DFT results

Q: What does r2SCAN+rVV10 give for P4/mbm V3B2(100) on P-4m2 InGaSb2(100) [zincblende (110)] (remark: this method failed a lab check: work of separation)?
A: The interface separation energy is 2.38 J/m2.